We ran PBEsol on HfCoIr2Si4 [Pm, #6] and found that its smallest first-neighbour distance of cobalt is 2.215 Å and its maximum distance from Co to its first-shell neighbors is 2.361 Å. We ran PBE on Ge5Si9 [R3m, #160] (-0.75% uniaxial strain along [0001]) and found that its electron effective mass m* is 0.27 m_e.